Calculated properties

Q: What does HSE06 ΔSCF on r2SCAN+rVV10 geometries give for a surface Hf atom (bonded to 6 O, and to N of the adsorbate; 1.4 Å below the adsorbate-free surface's top heavy atom; one of 2 alike) beside intact adsorbed benzotriazole on bare (1̄11) surface of monoclinic HfO₂ (0.76 nm⁻² coverage) (remark: its lab check passed, but had no case like this; at best metastable, as a reacted form is lower; less sure for a transition metal in a compound)?
A: The EB(Hf 4f7/2) − EB(substrate Hf 4f7/2) is 0.14 eV.